Computed values

Calculations on tetragonal Sc3TiCu2 (P4mm) with r2SCAN yield a nearest-neighbour Ti–Cu distance of 2.62 Å and a nearest-neighbour Sc–Cu distance of 2.77 Å. Calculations on C5H5CuN6O (P21/c) with r2SCAN+rVV10 yield an elastic constant C44 of 8.5 GPa, an elastic constant C55 of 20.9 GPa, an elastic constant C66 of 3.8 GPa, an elastic constant C15 of 31.3 GPa, an elastic constant C25 of 2.7 GPa and an elastic constant C35 of 16.1 GPa.